{"formula": "melt-quenched amorphous InGaZnO4 (quench rate 3 K/ps)", "case": "O atom (bonded to 1 In and 2 Ga; 3.56 Å from the defect) at an O vacancy holding one H (charge -1; as H on metal; the missing O was bonded to 1 In, 1 Ga and 2 Zn; nearest metals Zn at 1.6 Å, Zn at 1.9 Å, Ga at 2.2 Å, In at 2.6 Å and Ga at 3.0 Å)", "xc": "r2SCAN meta-GGA", "remark": "such values missed their lab check; a learned potential made the glass; metals trap two of the electrons, and in HSE06 such forms are almost never as stable as charge +1; the sign means little, as η is near 1", "quadrupole coupling C_Q of ¹⁷O [MHz]": 2.36, "field-gradient asymmetry η": 0.99}